Calculated properties

Calculations on a surface Pd atom (bonded to 9 Pd, and to N of the adsorbate; 0.1 Å above the adsorbate-free surface's top heavy atom; one of 2 alike) beside the adsorbed product of the step SiMe3(NMe2) → SiMe3* + NMe2* on adsorbate-free Pd(111) (coverage = 0.95/nm2) with PBEsol ΔSCF on r²SCAN+rVV10 geometries (remark: its lab check passed, but had no case like this; the product may have lower forms) yield a Pd 3d5/2 core-level binding energy (CLBE, Fermi-level reference, aligned to one measured peak) of 335.46 eV and a Pd 3d5/2 binding energy shift relative to the substrate peak of 0.38 eV.

With PBEsol ΔSCF on r²SCAN+rVV10 geometries, we obtain for a Pd atom (bonded to 8 C) of gaseous (allyl)(cyclopentadienyl)palladium (PdCp(allyl)) (free molecule) (remark: its lab check passed, but lacked some of these elements; its calibration, in a metal, may not carry over; less sure for a transition metal in a compound) a Pd 3d5/2 XPS binding energy on the vacuum scale with single-line experimental calibration of 343.03 eV.

Calculations on a Pd atom (bonded to 4 O) of gaseous bis(acetylacetonato)palladium (Pd(acac)2) (free molecule) with RPBE ΔSCF on r²SCAN+rVV10 geometries (remark: its lab check passed, but lacked some of these elements; its calibration, in a metal, may not carry over; less sure for a transition metal in a compound) yield a Pd 3d5/2 XPS binding energy on the vacuum scale with single-line experimental calibration of 342.91 eV.